Calculated properties

r²SCAN predicts that HgZn3SeTe3 (P3m1) (pressurized to 3 GPa) has a hole eff. mass (directional harmonic avg.) of 0.230 m₀.
GGA-PBE predicts that RuNbO4 (I-4m2) has a density of 5.639 g/cm^3, a mean nearest-neighbour distance of 2.009 angstrom, a unit-cell parameter a of 3.972 angstrom, a unit-cell edge length c of 9.632 angstrom and a minimum distance from Ru to any other atom of 2.027 angstrom.
GGA-PBEsol gives Pb2HfNbO6 (P4/mmm) (+1.5% biaxial strain in the (100) plane) a mean atomic volume of 13.8 Å³/atom.
GGA-PBEsol predicts that a freestanding sheet of MoS2 (-1.6% in-plane biaxial strain) has a lowest optical-branch frequency at the BZ center (negative for an imaginary mode) of 288.8 cm-1.
GGA-PBEsol gives a freestanding sheet of In2BiSbSe3Te3 (remark: doubtful) an ionization energy of 5.62 eV.
LDA gives AlB3N4 (Pmm2) a calculated direct band gap of 2.708 eV.
r²SCAN gives Sr3ZrRuO7 (I4mm) a net magnetization of 0.18 μ_B/atom.
LDA predicts that W5Co (Cmmm) (pressurized to 5 GPa) has a DOS near EF (about ±0.2 eV) of 0.967 states/eV per atom, a spin polarisation near the Fermi level of -17.13 % and a maximum site-projected spin moment of 0.972 μB.
MACE-MPA-0 (machine-learned potential) predicts that GeNi3Si4 (R3) (remark: without LO-TO splitting) has a highest-frequency Γ mode without LO–TO splitting of 316 cm-1.
r²SCAN+D3(BJ) gives AlAs (Cmcm) (remark: doubtful: it includes the strain energy of another functional's geometry) a ΔEf of -0.27 eV atom⁻¹. Experiment gives AlAs (F-43m) a formation enthalpy of -116.3 kJ/mol (298.15 K).
LAK predicts that 51R-SiC (R3m) (remark: doubtful: it includes the strain energy of another functional's geometry) has a ΔEf of -0.30 eV atom⁻¹. Measurements on SiC (phase not stated) find a formation enthalpy of -0.338 eV/atom (298 K, marked uncertain).
PET-OMat-S (machine-learned potential) predicts that Fe2PtPd (Pmmm) has a mean atomic volume of 13.9 Å³/atom.